Simulation summary

formula	case	theory	remark	isotropic hyperfine parameter a for ⁴⁷Ti [MHz]
rutile (titania)	oxygen vacancy next to substitutional aluminum on the titanium site, charge 0, spin 1/2, about C1 symmetry, nucleus: Ti with 6 O at 1.99 to 2.08 Å, with the most spin	HSE	hardly checked against measurements for such a metal; much of the isotropic part may be the PAW potential's error; the orbital term is left out, and may be large	30.9